| compound | space group | system | theory | remark | result |
|---|---|---|---|---|---|
| HgSr | Pm3̄m, cubic | - | DFT (PBE) | - | average DOS within approximately ±0.4 eV of the Fermi level 0.692 states/eV per atom; polarization-averaged intraband plasma energy 4.975 eV; mean ρ0 × λ over crystal directions 14.92 10⁻¹⁶ Ω m² |
| CSi₃ | P4̄m2, tetragonal | - | BLYP | - | average DOS within approximately ±0.4 eV of the Fermi level 0.096 states/eV per atom |
| RuFe2Ni | P4/mmm | - | DFT (PBE) | doubtful: the average over energy may be far from the value at the Fermi level itself, and can even change the other way | average DOS within approximately ±0.4 eV of the Fermi level 1.313 states/eV per atom; spin polarisation in the vicinity of the Fermi level -8.94 % |
| Nb₂CAs MAX phase | - | - | r2SCAN meta-GGA | - | average DOS within approximately ±0.4 eV of the Fermi level 0.338 states/eV per atom |
| PdCoSi4 | P4/mmm | - | AM05 | - | average DOS within approximately ±0.4 eV of the Fermi level 0.246 states/eV per atom |
| Pd | Fm-3m | - | DFT-LDA | doubtful | average DOS within approximately ±0.4 eV of the Fermi level 1.581 states/eV per atom |
| ordered Sn₀.₅Ge₀.₅Se₂ | P3̄m1, trigonal | - | r2SCAN+rVV10 | - | average DOS within approximately ±0.4 eV of the Fermi level 0.249 states/eV per atom |
| InBP2 | R3m | neutral P-on-In antisite, 28-atom cell | DFT (PBE) | - | average DOS within approximately ±0.4 eV of the Fermi level 0.064 states/eV per atom |
| TiW7 | P2/m | V substituting for Ti, 1 in 4 | DFT (PBE) | - | average DOS within approximately ±0.4 eV of the Fermi level 0.483 states/eV per atom |
| A15 triniobium tin | - | - | DFT-LDA | - | average DOS within approximately ±0.4 eV of the Fermi level 1.160 states/eV per atom |
| yttrium monochloride | - | two-dimensional crystal | r2SCAN meta-GGA | doubtful | average DOS within approximately ±0.4 eV of the Fermi level 1.062 states/eV per atom |
| Li₆HgAg | P4/mmm, tetragonal | - | r2SCAN meta-GGA | - | average DOS within approximately ±0.4 eV of the Fermi level 0.388 states/eV per atom |
| TaSiAs | P4/nmm, tetragonal | neutral Si-on-Ta antisite defect, 24-atom cell | optB88-vdW | - | average DOS within approximately ±0.4 eV of the Fermi level 0.306 states/eV per atom |
| sederholmite (nickel(II) selenide) | - | In atom occupying a Ni lattice site, 1 in 16 | DFT (PBEsol) | - | average DOS within approximately ±0.4 eV of the Fermi level 0.643 states/eV per atom |
| BaThTe4 | C2/m | I substituting for Te (next to 1 Te), 1 in 24 | DFT (PBEsol) | - | average DOS within approximately ±0.4 eV of the Fermi level 0.143 states/eV per atom |
| PtTe | R-3m | - | vdW-DF-cx | - | average DOS within approximately ±0.4 eV of the Fermi level 0.459 states/eV per atom |